First-principles data

With ωB97X-D3(BJ), we obtain for the gas-phase protolysis ScCp2Cl + HI → ScCp2I + HCl a reaction entropy ΔS_r (298 K, 1 bar) of -7.5 J/(mol K) and a ΔZPVE from reactants to products of 2.8 kJ mol⁻¹.
With PBE0-D3(BJ)/SMD//B3LYP-D4, we obtain for HF-induced Si–C bond scission in Si(OH)3–CH3 (low-k OSG cluster model) in water (no added explicit water, 1 mol L⁻¹ etchant, associative reaction path) (remark: this method missed its lab check) a Gibbs free energy of the reactant complex relative to the separated reactants at 25 °C of 0.5 kJ mol⁻¹, a ΔG‡(TS1) vs. separated reactants (Si–F formation + H transfer, 25 °C) of 100.6 kJ mol⁻¹, a ΔG(INT) vs. separated reactants (adduct, 25 °C) of 59.8 kJ mol⁻¹, a G_rel(TS2) at 25 °C (Si–C bond rupture and H transfer, separated reactants = 0) of 152.4 kJ mol⁻¹ and a G_rel of the product complex (25 °C, reference: infinitely separated reactants) of -105.4 kJ mol⁻¹.
Calculations on the reaction Hf-O + H2S → Hf-SH + H-O of one molecule with one Hf-O bond in a-HfO2 (one scissile bond of 2.12 Å selected for a low-lying transition state, with 7 O around the target Hf and 3 Hf around the leaving O, whose other bonds are at 103° and 141° to it) with transition-state theory on r2SCAN+rVV10 (remark: not checked against measurements; a learned potential made the glass; other bonds change too; the attacked bond doesn't fully break; a higher saddle may lie on the way; no tunnelling or back reaction) yield a log10 of the frequency factor in s⁻¹ at 25 °C, zero-point term included of 13.7, a log10 of the frequency factor in s⁻¹ at 400 °C, zero-point term included of 13.3 and a log10 of the frequency factor in s⁻¹ at 900 °C, zero-point term included of 13.2.
With r2SCAN, we obtain for an In atom (bonded to 6 O; 3.95 Å from the defect) at an O vacancy holding one H (charge +1; as H on metal; the missing O was bonded to 3 In; nearest metals In at 2.1 Å, In at 2.2 Å, In at 2.5 Å, Zn at 3.1 Å and Zn at 3.1 Å) in a-InZnO (In:Zn = 2:1) (remark: such values missed their lab check, which had only other elements; a learned potential made the glass; the sign means little, as η is near 1) a ¹¹⁵In quadrupolar coupling constant C_Q of -162 MHz and an EFG asymmetry parameter η of 0.95.
Calculations on the ligand transfer F* + SiCl(CH3)3 → Cl* + SiF(CH3)3, which hands Cl to a top Al atom (originally bonded to 2 O and 2 F) on fluorinated (0001)-oriented alpha-phase Al2O3, fluorine areal density 10.2×10¹⁴ cm⁻² (A = 1.37 nm² per surface cell) with r2SCAN+rVV10 (remark: not checked against measurements; the starting site has a lower form) yield an adsorption energy before reaction (negative if bound) of -0.85 eV, an energy of reaction between the separated reactants and the separated products of -0.19 eV, a reaction energy from the separated reactants to the adsorbed products, before desorption of -1.10 eV and an E_des(product) of 0.90 eV.
Calculations on polar o-HfO2 with 6.25% of the cations replaced by Sr and 3.12% of the O sites left vacant as compensation ((111) epitaxial film, biaxial strain of -2%, alloy modelled by one Hf30Sr2O62 SQS, spatially uniform switching where the spacer layers turn polar and the polar layers turn into spacers) with LDA (remark: not checked against measurements) yield an energy barrier for polarization reversal of 75.6 meV per formula unit, an energy of the polarization-reversed state with respect to the starting state, for a fixed dopant arrangement of 67.3 meV per formula unit and a half the switched polarization along c of 50.4 μC/cm².
Calculations on the S_As-V_Ga associate in CuAu-I ordered In0.5Ga0.5As (P-4m2) (alloy with ordered site occupancies, energetically preferred defect structure taken separately for each charge) with HSE06 (remark: not checked against measurements) yield an ε(0/-1) − E_VBM at ΔV/V = -1.5% (hydrostatic) of 0.035 eV, an ε(0/-1) − E_VBM at ΔV/V = +1.5% (hydrostatic) of 0.108 eV, a thermodynamic transition level ε(0/-1) relative to the valence band maximum under +2% biaxial strain in the (001) plane of 0.148 eV, a (0/-1) charge transition level above the VBM at -1% strain under uniaxial stress along [100] of the tetragonal cell, most favorable defect orientation of 0.022 eV and a (0/-1) charge transition level above the VBM at +1% strain under uniaxial stress along [100] of the tetragonal cell, most favorable defect orientation of 0.071 eV.
Calculations on gaseous AlMeCl (name: chloro(methyl)aluminium) with binary-encounter-Bethe (BEB) theory on G0W0 levels//ωB97X-D3(BJ) (remark: not checked against measurements) yield a 70 eV total electron ionisation (EI) cross-section of 10.1 Å², a 100 eV total electron ionisation (EI) cross-section of 9.49 Å², a 200 eV total electron ionisation (EI) cross-section of 7.12 Å², a 500 eV total electron ionisation (EI) cross-section of 3.99 Å² and a 1000 eV total electron ionisation (EI) cross-section of 2.37 Å².
With HSE06, we obtain for Mg on Ga's site next to Zn on Ga's site in wurtzite GaN (P63mc) (in its lowest form at each charge) (remark: the pair may not be bound; its two charges lie on unlike sites or axes; not checked against measurements) a transition level ε(1−/2−) measured from the VBM of 1.06 eV, a d(E_T − E_V)/dp, -1/-2 level of 3 meV/GPa and a pressure coefficient of the depth of the (-1/-2) charge transition level below the conduction band edge of 35 meV/GPa.
With PBEsol, we obtain for a lone Ni ad-atom on Mo(100) (remark: the same calculation in r2SCAN+rVV10 missed its lab check on barriers; probably depends on the cell's size) an energy barrier for the exchange mechanism with a surface atom of 1.076 eV.
Calculations on a free-standing (110) film of 4 cation layers cut from α-PbO2-type (Pbcn) GeO2 (indexed on a 4.3 × 5.3 × 4.8 Å cell, with 2 H2O taken up on each face per 33 Å² cell) with r2SCAN+rVV10 (remark: not checked against measurements; sensitive to the arrangement of H; the k-mesh can miss a band edge) yield an E_vac − E_CBM(bulk) averaged over both faces of 4.99 eV.
Calculations on a P_i center in β-trisilicon tetranitride (q = +2, spin S = 1/2) with r2SCAN + T-matrix (remark: not checked against measurements; the defect's scattering is probably a little low; a charged defect's resonance can depend on the cell's size; leaves out scattering by the defect's spin or reorientation; this method makes the pure crystal's conductivity far too high) yield a lowest-lying phonon scattering resonance frequency, phase-shift derived, sharp or broad of 4.1 THz.